Computed values

Compound  Case  Functional  Remark  Vacuum work function [eV]
NbWS2Se2  atomically thin sheet, uniaxial ε = -1% along the shortest lattice translation  PBEsol  doubtful  5.43